Calculated properties

crystal  symmetry  case  method  WF [eV]
NbBe  Pm-3m  (210) surface plane  r2SCAN+rVV10  4.40
La3PdCu3  Cmcm  (010) surface plane  r2SCAN  2.27
V20RuSi4C7  Cmm2  (010) surface plane  r2SCAN  4.64
Ti2Ta3B6  Amm2  (110) surface plane  r2SCAN  4.25
CaAg5In  Pnma  (112) surface plane  r2SCAN  3.77
ScPtSi2  Pnma  (100) surface plane  r2SCAN  4.51
La2Pd4Zn5  Fmmm  (130) surface  RPBE  3.31
V5Ge3B  P63/mcm  (11-22) surface  r2SCAN  4.36
ZrVGe  I4/mmm  (112) surface  PBEsol  4.26
Er3Mn2Co7  R-3m  (01-15) surface  r2SCAN  3.50
B2 FeCo  -  (210) surface plane  RPBE  4.17
Nb3C2  Fddd  (102) surface  r2SCAN  3.61
HfVIr  Cmcm  (010) surface plane  r2SCAN  3.76
Mn2Ga3  P4/m  (100) surface  r2SCAN  4.65
Mo6GaGe  Pm-3  (210) surface plane  r2SCAN  4.41
TiTe3  P2_1/m  (10-2) surface plane  r2SCAN+rVV10  4.60